Calculated properties

C3H5NO2SZn (space group P212121), neutral H vacancy, site 4a at 0.16 0.82 0.94, H-rich by r2SCAN+rVV10 -> unrelaxed defect formation energy 2.02 eV, total moment difference (final − initial) 1 μ_B
orthorhombic Ni<sub>3</sub>B (space group Pnma), Va<sub>Ni</sub><sup>0</sup> center, 8d site (0.18, 0.06, 0.66), Ni-rich conditions by r²SCAN -> unrelaxed defect formation energy 1.72 eV, total moment difference (final − initial) 0.0 μ_B
ErPd2Si (space group Pnma, orthorhombic), neutral Er vacancy defect, Er-rich limit by r²SCAN -> unrelaxed defect formation energy 3.81 eV, change in total magnetic moment excluding 4f moments 0.0 μ_B
orthorhombic Y<sub>4</sub>TiSi<sub>2</sub>O<sub>9</sub>F<sub>6</sub> (space group Cmcm), Va<sub>Y</sub><sup>0</sup> center, Wyckoff position 8g (0.13, 0.21, 0.25), Y-rich limit by r²SCAN -> unrelaxed defect formation energy 18.55 eV, total moment difference (final − initial) 1 μ_B